DFT results

a single Bi adatom at a close-packed step of Mo(110) by RPBE (remark: the same calculation in r2SCAN+rVV10 missed its lab check on barriers) => E_d on the upper terrace (hop mechanism) 0.469 eV, E_d for hopping along the lower side of the step edge 0.369 eV, step-descent barrier by hopping, from the upper step edge 0.696 eV, additional step-edge barrier for hopping down, taken as descent saddle energy minus terrace saddle energy 0.461 eV, push-out barrier for step descent, from the upper edge 0.985 eV, E_ES (exchange), descent saddle relative to terrace saddle 0.749 eV
individual Ni adatom at the Au(111) B-step with triangular microfacets by r²SCAN+rVV10 (remark: this method missed its lab check on barriers; the adatom is metastable, as it's lower once it enters or rearranges the surface) => E_d on the upper terrace (hop mechanism) 0.113 eV, E_d for hopping along the lower side of the step edge 0.302 eV, step-descent barrier by hopping, from the upper step edge 0.438 eV, additional step-edge barrier for hopping down, taken as descent saddle energy minus terrace saddle energy 0.263 eV, push-out barrier for step descent, from the upper edge 0.106 eV, E_ES (exchange), descent saddle relative to terrace saddle -0.068 eV
Au adatom at a close-packed Ir(100) step by PBEsol (remark: the same calculation in r2SCAN+rVV10 missed its lab check on barriers) => E_d on the upper terrace (hop mechanism) 0.641 eV, E_d for hopping along the lower side of the step edge 0.457 eV, step-descent barrier by hopping, from the upper step edge 0.761 eV, additional step-edge barrier for hopping down, taken as descent saddle energy minus terrace saddle energy 0.055 eV
a single In adatom at an A step (with a square microfacet) of Pt(111) by RPBE (remark: the same calculation in r2SCAN+rVV10 missed its lab check on barriers) => E_d on the upper terrace (hop mechanism) 0.075 eV, E_d for hopping along the lower side of the step edge 0.334 eV, step-descent barrier by hopping, from the upper step edge 0.107 eV, additional step-edge barrier for hopping down, taken as descent saddle energy minus terrace saddle energy 0.044 eV, push-out barrier for step descent, from the upper edge 0.597 eV, E_ES (exchange), descent saddle relative to terrace saddle 0.534 eV